DFT results

We ran r²SCAN+rVV10 on CuAlP4 (P41) and found that its mass density is 3.16 g/cc, its decomposition energy (negative if stable) is 25 meV atom⁻¹ and its atomisation energy per atom is 4.00 eV/atom. We ran r2SCAN on CoPt2 (C2/m) and found that its mass density is 17.60 g/cc, its decomposition energy (negative if stable) is 69 meV atom⁻¹, its atomisation energy per atom is 5.45 eV/atom and its N(E$_F$) is 0.73 per eV per atom. We ran r2SCAN on In$_2$Ni$_2$O$_7$ (No. 2) and found that its mass density is 5.32 g/cc, its decomposition energy (negative if stable) is 312 meV atom⁻¹ and its atomisation energy per atom is 4.14 eV/atom. We ran r2SCAN on SnBe$_2$GeP$_4$ (No. 82) and found that its mass density is 3.70 g/cc, its decomposition energy (negative if stable) is 14 meV atom⁻¹ and its atomisation energy per atom is 3.84 eV/atom. We ran r2SCAN on YScAl (Pnma) (no spin) and found that its mass density is 3.71 g/cc, its atomisation energy per atom is 4.25 eV/atom and its N(E$_F$) is 0.879 per eV per atom. When Ba$_6$Mo$_5$O$_{23}$B (No. 2) is calculated with r²SCAN+U, the mass density is 4.70 g/cc and the decomposition energy (negative if stable) is 40 meV atom⁻¹. When Cs2Zr9Ir12Al5Sb2 (P-4m2) is calculated with r2SCAN, the mass density is 10.35 g/cc, the decomposition energy (negative if stable) is 107 meV atom⁻¹, the atomisation energy per atom is 6.24 eV/atom and the N(E$_F$) is 0.44 per eV per atom. We ran r2SCAN on TaZr$_6$GdO$_{16}$ (No. 119) and found that its mass density is 6.90 g/cc, its decomposition energy (negative if stable) is 50 meV atom⁻¹ and its atomisation energy per atom is 7.43 eV/atom. We ran r²SCAN+rVV10 on Sr$_3$Te$_2$Br$_2$ (No. 166) and found that its mass density is 4.36 g/cc, its decomposition energy (negative if stable) is 32 meV atom⁻¹ and its atomisation energy per atom is 4.14 eV/atom. We ran r2SCAN on InSbO4 (I41md) and found that its mass density is 6.78 g/cc, its decomposition energy (negative if stable) is 39 meV atom⁻¹ and its atomisation energy per atom is 4.40 eV/atom. In experiments on InSbO4 (tetragonal, P42/mnm), the density is 6.89 g/cm³ (calculated from lattice parameters). We ran r²SCAN+rVV10 on magnesium fluoride (No. 62) and found that its mass density is 3.09 g/cc, its decomposition energy (negative if stable) is 106 meV atom⁻¹ and its atomisation energy per atom is 4.96 eV/atom. In experiments on MgF2 (P42/mnm), the cohesive energy is 4.91 eV per atom (heats of formation). In experiments on MgF2 (sellaite, P42/mnm), the density is 3.148 g/cm³ (artificial material). We ran r2SCAN on Bi$_2$Ca$_7$SiO$_6$ (No. 68) and found that its mass density is 4.58 g/cc, its decomposition energy (negative if stable) is 80 meV atom⁻¹ and its atomisation energy per atom is 5.09 eV/atom. We ran r²SCAN+rVV10 on Ruddlesden-Popper strontium orthotitanate and found that its mass density is 5.06 g/cc, its decomposition energy (negative if stable) is -10 meV atom⁻¹ and its atomisation energy per atom is 6.29 eV/atom. When Sr2TiO4 (I4/mmm) is measured, the density is 4.7 g/cm³. We ran r2SCAN on zirconium(IV) nitride (No. 166) and found that its mass density is 6.34 g/cc, its decomposition energy (negative if stable) is 51 meV atom⁻¹ and its atomisation energy per atom is 6.92 eV/atom. When Zr3N4 (cubic (c-Zr3N4), I-43d) is measured, the density is 7.15 g/cm³. We ran r2SCAN on Ru$_2$AcGe$_2$ (No. 129) and found that its mass density is 9.81 g/cc, its decomposition energy (negative if stable) is 157 meV atom⁻¹, its atomisation energy per atom is 5.32 eV/atom and its N(E$_F$) is 0.57 per eV per atom. When Ga$_2$ZnSiAs$_4$ (No. 111) is calculated with r2SCAN, the mass density is 5.01 g/cc and the atomisation energy per atom is 3.26 eV/atom.